Computed values

## Li2YSbTe2Se2 [No. 10]
r²SCAN+D3(BJ)-ATM results
remark: doubtful: it includes the strain energy of another functional's geometry
ΔEf: -1.14 eV per atom

## Y2In2BN5 [No. 166]
hybrid DFT (HSE06) results
volume per atom: 11.8 Å³/atom